Q: What does r2SCAN+rVV10 give for tetragonal (P42/nmc) ZrO2 with In on 6.25% of the cation sites and compensating vacancies on 1.56% of the O sites (clamped to the polar phase's (001) plane at -2% biaxial strain, in its own lowest orientation, one quasi-random Zr30In2O63 cell)?
A: The mean Z* of In is 3.64 e, the mean Z* of Zr is 5.44 e and the mean Z* of O is -2.71 e.

Q: What does LAK with a full core hole on r2SCAN geometries give for an O atom (neighbours Ga at 1.82 Å (which has 4 O), Ga at 1.91 Å (5 O), In at 2.15 Å (6 O)) in non-crystalline In-Ga oxide of metal composition In:Ga = 3:1 (sample 4, generated by quenching, no defect introduced, smeared by 1 eV, energy axis anchored to the peak position measured for ZnO) (remark: not checked against measurements; a learned potential made the glass)?
A: The O K-edge absorption cross section at the 1st of 2 peaks is 1.11 Mb and the O K-edge absorption cross section at the 2nd of 2 peaks is 0.89 Mb.

Task: estimate the r2SCAN+rVV10 result for the band of the O-H stretch of OH bonded to Ga (one mode per cell) at the reacting site after the step H2O(g) → OH* + H* (at an adatom and the nearest rest atom (bare Ga and bare Ga)) on clean GaN(0001)-2×2 with Ga adatoms (cell area 1.0 nm²) (remark: not checked against measurements; the product may have lower forms).
Answer: infrared intensity per cell for polarization perpendicular to the surface 0.7 km/mol

Task: estimate the rev-vdW-DF2 result for one Ru atom adsorbed on Si(111) with each topmost Si atom capped by a single F (remark: the same calculation in r2SCAN+rVV10 missed its lab check on metal adatoms; it lies within the top layers, so is no ordinary adatom; an idealized termination).
Answer: adatom binding energy relative to the free atom (negative = bound) -5.031 eV

Task: estimate the transition-state theory on r2SCAN+rVV10 result for the reaction Si-O + HF → Si-F + H-O of one molecule with one Si-O bond in amorphous Si₄O₅N₂ network (for one 1.64 Å Si–O bond selected for low transition-state energy, attacked Si coordinated by 3 O and 1 N, leaving O by 2 Si, Si–O–Si angle 125°) (remark: not checked against measurements; a learned potential made the glass; may be several orders of magnitude too high; the attacked bond doesn't fully break; no tunnelling or back reaction).
Answer: log10(k/s⁻¹) at 25 °C, with the molecule already next to the bond 4.8 and reaction rate per bond at 25 °C in equilibrium with a gas reservoir at 1 bar (log10 of the value in s⁻¹) 2.3

Task: estimate the r2SCAN+rVV10 result for individual In atom on a free-standing 1H-WSe₂ membrane with a defect cut from its upper face by removing one W and three Se atoms bonded to it (at the top of the penetration barrier).
Answer: height above the mid-plane of the sheet 1.54 angstrom, Bader partial charge of indium 0.53 e, Hirshfeld spin population of In, N↑ − N↓ 0.34 μB, net magnetic moment (spin) 1 μB, shortest indium–selenium distance 2.79 angstrom and shortest indium–tungsten distance 2.87 angstrom

Q: What does r2SCAN+rVV10 give for one Mn atom on free-standing monolayer 1H-WS2 with O in place of one S of the upper face (where it lands from below) (remark: this method missed its lab check)?
A: The height above the mid-plane of the sheet is -3.26 angstrom.

Q: What does B2GP-PLYP-D3(BJ)//ωB97X-D3(BJ) give for gaseous WO2H2 (name: dihydridodioxotungsten) (remark: not checked against measurements; spin-contaminated)?
A: The vertical IP is 12.24 eV.